Simulation summary

compound; space group; functional; maximum magnetic moment on an individual atom [Bohr magnetons]; saturation magnetic polarisation Js [T]; absolute DOS spin polarization at EF [%]; energy change from FM to the most stable non-FM ordering [meV per magnetic atom]
ScMnPd₂ intermetallic; P4/mmm; DFT (r2SCAN); 4.07; 0.00; 0.00; -11